rev-vdW-DF2 gives cyclo[CCHCHCHCH](ads) → CHCHCHCHC(ads) on Ir(211) (remark: this method missed its lab check) an activation barrier from the adsorbed reactant of 1.07 eV. optB88-vdW//rev-vdW-DF2 predicts that the ligand dissociation step AlH2(Me-amd)(ad) → AlH2(ad) + Me-amd(ad) on rhodium (111) (Me-amd: N,N'-dimethylacetamidinate) (remark: the same calculation in rev-vdW-DF2 missed its lab check; a bond is so stretched that an adsorbate may be little more than its pieces) has an activation barrier from the adsorbed reactant of 0.66 eV. rev-vdW-DF2 gives CH2CNHCH(ads) → CH2CNHC(ads) + H(ads) on CoSi(100) with mixed Co/Si termination (remark: this method missed its lab check) an activation barrier from the adsorbed reactant of 0.85 eV. optB88-vdW//rev-vdW-DF2 predicts that SiH2F2_ad → SiH2F_ad + F_ad on δ-Ni2Si (100) (Ni-terminated, axes b < a < c) (remark: the same calculation in rev-vdW-DF2 missed its lab check; it probably has a faster way to split) has an activation barrier from the adsorbed reactant of 1.03 eV and an energy of the transition state relative to the gas-phase reactant of -0.60 eV. optB88-vdW//rev-vdW-DF2 gives loss of one I atom from adsorbed SiF3I to the surface, forming SiF3* and I*, on Si-terminated NiSi2(111) (remark: the same calculation in rev-vdW-DF2 missed its lab check) an activation barrier from the adsorbed reactant of 0.35 eV and an energy of the transition state relative to the gas-phase reactant of -0.09 eV. rev-vdW-DF2 predicts that *CH2CCHC(CH2)OH → *CH2CCHC(CH2)O + *H over Mo(111) (remark: this method missed its lab check) has an activation barrier from the adsorbed reactant of 0.16 eV and an energy of the transition state relative to the gas-phase reactant of -3.77 eV. rev-vdW-DF2 predicts that the reaction CHNH2* → CHNH* + H* on Ru(10-15) (remark: this method missed its lab check) has an activation barrier from the adsorbed reactant of 0.71 eV. rev-vdW-DF2 predicts that breakdown of H2 already adsorbed on mixed aluminum/scandium-terminated Al3Sc(111) into 2 adsorbed hydrogen atoms (remark: this method missed its lab check; DFT didn't follow the whole path) has an activation barrier from the adsorbed reactant of 0.46 eV and an energy of the transition state relative to the gas-phase reactant of 0.19 eV. optB88-vdW//rev-vdW-DF2 predicts that WOF* → WO* + F* on the Si-terminated tetragonal WSi2(112) surface (remark: the same calculation in rev-vdW-DF2 missed its lab check) has an activation barrier from the adsorbed reactant of 0.90 eV. r2SCAN+rVV10//rev-vdW-DF2 gives the reaction SiCl3OC(CH3)(CHC(CH3)(O))* → acac* + SiCl3* on Si-terminated MnP-type RhSi(011) (axes b < a < c) (acac: acetylacetonate) (remark: the same calculation in rev-vdW-DF2 missed its lab check; a lower, chelated state may have been missed) an activation barrier from the adsorbed reactant of 1.73 eV. RPBE//rev-vdW-DF2 gives the Al(C2H5)Cl2* fragmentation step giving AlCl2* + C2H5* on a θ-CuAl2(001) slab terminated by Al an activation barrier from the adsorbed reactant of 0.78 eV and an energy of the transition state relative to the gas-phase reactant of -0.06 eV. rev-vdW-DF2 gives the reaction CH3CH* → CH3* + CH* on Al-terminated γ-TiAl(110) (remark: this method missed its lab check) an activation barrier from the adsorbed reactant of 1.42 eV. rev-vdW-DF2 gives the elementary step CH2CH* → CH2* + CH* on Si-terminated IrSi(011) (b < a < c setting) (remark: this method missed its lab check) an activation barrier from the adsorbed reactant of 1.51 eV. RPBE//rev-vdW-DF2 predicts that the reaction Mo(NH2)Cl2* → Mo(NH2)Cl* + Cl* on Mo/N-terminated β-Mo2N(001) has an activation barrier from the adsorbed reactant of 0.02 eV. r2SCAN+rVV10//rev-vdW-DF2 predicts that loss of one H atom from adsorbed CH3NC(CH3)N to the surface, forming CH3NC(CH2)N* and H*, on Al-terminated RuAl(100) (remark: the same calculation in rev-vdW-DF2 missed its lab check; the program warned about an electronic state) has an activation barrier from the adsorbed reactant of 1.25 eV. r2SCAN+rVV10//rev-vdW-DF2 predicts that the reaction RhH(PF3)3* → Rh(PF3)3* + H* on Al/Rh-terminated RhAl(110) (remark: the same calculation in rev-vdW-DF2 missed its lab check) has an activation barrier from the adsorbed reactant of 0.10 eV.